the reaction Mo(CH2CHCH2)2* → Mo(CH2CHCH2)(CH2CHCH)* + H* on Mo(110) / harmonic transition-state theory on optB88-vdW//rev-vdW-DF2 (remark: the same calculation in rev-vdW-DF2 missed its lab check on barriers) / log10(k_f/s⁻¹) at 200 °C 7.6 / log10(k_f/s⁻¹) at 300 °C 8.7 / log10(k_f/s⁻¹) at 400 °C 9.4 / log10(k_rev/s⁻¹) at 300 °C, per site at unit coverages 7.0
decomposition of adsorbed CCCC to adsorbed CCC and adsorbed atomic carbon on Si-terminated CoSi₂(111) / harmonic transition-state theory on RPBE//rev-vdW-DF2 (remark: the surface itself rearranges; the saddle has no imaginary mode on a rigid slab) / log10(k_f/s⁻¹) at 200 °C -6.3 / log10(k_f/s⁻¹) at 300 °C -2.9 / log10(k_f/s⁻¹) at 400 °C -0.5 / log10(k_rev/s⁻¹) at 300 °C, per site at unit coverages 9.1
formation of C₂H₆* and Zn* from Zn(C₂H₅)* and H* on Ir(111) / harmonic transition-state theory on r2SCAN+rVV10//rev-vdW-DF2 (remark: the same calculation in rev-vdW-DF2 missed its lab check on barriers) / log10 of the site-normalized forward rate constant in s⁻¹ at unit coverages, 200 °C 1.8 / log10 of the site-normalized forward rate constant in s⁻¹ at unit coverages, 300 °C 3.6 / log10 of the site-normalized forward rate constant in s⁻¹ at unit coverages, 400 °C 4.9 / log10(k_rev/s⁻¹) at 300 °C, per site at unit coverages 4.3
formation of Rh(acac)* and O* from RhO(acac)* on the Rh(211) facet, acac: acetylacetonate / harmonic transition-state theory on RPBE//rev-vdW-DF2 / log10(k_f/s⁻¹) at 200 °C 9.1 / log10(k_f/s⁻¹) at 300 °C 9.8 / log10(k_f/s⁻¹) at 400 °C 10.3 / log10(k_rev/s⁻¹) at 300 °C, per site at unit coverages 8.5
the reaction Al(CH3CH(CH2)CH3)(EtCp)* → Al(CH3CH(CH2)CH3)* + (EtCp)* on Al/Ir-terminated IrAl(110) / harmonic transition-state theory on RPBE//rev-vdW-DF2 / log10(k_f/s⁻¹) at 200 °C 12.0 / log10(k_f/s⁻¹) at 300 °C 12.3 / log10(k_f/s⁻¹) at 400 °C 12.5 / log10(k_rev/s⁻¹) at 300 °C, per site at unit coverages 7.8
reaction RuO(OH)* + H* → RuO* + H₂O* on the Ru(10-15) surface / harmonic transition-state theory on RPBE//rev-vdW-DF2 / log10 of the site-normalized forward rate constant in s⁻¹ at unit coverages, 200 °C -2.3 / log10 of the site-normalized forward rate constant in s⁻¹ at unit coverages, 300 °C 0.4 / log10 of the site-normalized forward rate constant in s⁻¹ at unit coverages, 400 °C 2.4 / log10(k_rev/s⁻¹) at 300 °C, per site at unit coverages 2.4
fragmentation of surface-bound SiCl₃CH₃ into CH₃ and SiCl₃ adsorbates on ZrSi₂(021) (Si as the terminating layer, unit cell edges c < a < b) / harmonic transition-state theory on rev-vdW-DF2 (remark: this method missed its lab check on barriers) / log10(k_f/s⁻¹) at 200 °C -4.6 / log10(k_f/s⁻¹) at 300 °C -1.7 / log10(k_f/s⁻¹) at 400 °C 0.4 / log10(k_rev/s⁻¹) at 300 °C, per site at unit coverages -11.0 / log10 of the reaction probability per incident gas molecule at 300 °C -14.6
MoH₂(a) → MoH(a) + H(a) on the Si-terminated (110) face of Mo₃Si / harmonic transition-state theory on rev-vdW-DF2 (remark: this method missed its lab check on barriers) / log10(k_f/s⁻¹) at 200 °C 10.9 / log10(k_f/s⁻¹) at 300 °C 11.3 / log10(k_f/s⁻¹) at 400 °C 11.6